Simulation summary

1. GaAl$_5$N$_3$As$_3$ (space group #156), neutral N-site vacancy (V$_\text{N}$) (site 2 of 3), cell size N$_{atoms}$ = 48: PBEsol mean density of states in a window of roughly ±0.4 eV centred on E$_F$ 0.166 states/eV per atom
2. Co$_5$O$_8$ (space group #216), substitutional Zn impurity at the Co site (Zn$_\text{Co}$) (4-fold site), 1/10 substitution: r2SCAN (remark: doubtful) mean density of states in a window of roughly ±0.4 eV centred on E$_F$ 0.610 states/eV per atom
3. ordered Ta$_{0.5}$Nb$_{0.5}$C (space group #187), neutral Nb-site vacancy (V$_\text{Nb}$), cell size N$_{atoms}$ = 32: r2SCAN (remark: doubtful) mean density of states in a window of roughly ±0.4 eV centred on E$_F$ 0.333 states/eV per atom
4. VTi$_3$Si$_4$ (space group #47), substitutional Ta impurity at the Ti site (Ta$_\text{Ti}$) (site 3 of 3), 1/12 substitution: PBEsol mean density of states in a window of roughly ±0.4 eV centred on E$_F$ 0.638 states/eV per atom
5. Ti$_2$C (space group #227): LDA mean density of states in a window of roughly ±0.4 eV centred on E$_F$ 0.531 states/eV per atom
6. NbPb$_2$ (space group #180), substitutional Mo impurity at the Nb site (Mo$_\text{Nb}$), x_Mo = 11.1%: r2SCAN mean density of states in a window of roughly ±0.4 eV centred on E$_F$ 0.565 states/eV per atom
7. Hf$_2$SSe$_2$Te (space group #156), substitutional Sb impurity at the Te site (Sb$_\text{Te}$), 1/4 substitution: PBE+D3(BJ) (remark: doubtful: the average over energy may be far from the value at the Fermi level itself, and can even change the other way) mean density of states in a window of roughly ±0.4 eV centred on E$_F$ 0.249 states/eV per atom
8. C38-type MnAlGe, substitutional Mg impurity at the Mn site (Mg$_\text{Mn}$), x_Mg = 25%: PBE mean density of states in a window of roughly ±0.4 eV centred on E$_F$ 0.488 states/eV per atom, spin polarization near E$_F$ -17.96 %, total magnetic moment per cell 5.827 Bohr magnetons, maximum spin magnetic moment on a single atom 2.138 Bohr magnetons
9. NbMoS$_2$Se$_2$ (space group #156), biaxially strained by -0.8% in the (0001) plane: PBE mean density of states in a window of roughly ±0.4 eV centred on E$_F$ 0.389 states/eV per atom
10. Sn4SiGe3 (space group P3m1), B substituting for Si, under +3% of biaxial strain in the (0001) plane (on the ordered crystal's own axes), 1 in 4: PBEsol mean density of states in a window of roughly ±0.4 eV centred on E$_F$ 0.167 states/eV per atom
11. Hf2VC3 (space group P2/m), Sc substituting for Hf (site 2 of 3), 25% Sc: PBE mean density of states in a window of roughly ±0.4 eV centred on E$_F$ 0.296 states/eV per atom
12. L12 YPt$_3$, neutral Pt-site vacancy (V$_\text{Pt}$), cell size N$_{atoms}$ = 32: LDA mean density of states in a window of roughly ±0.4 eV centred on E$_F$ 0.572 states/eV per atom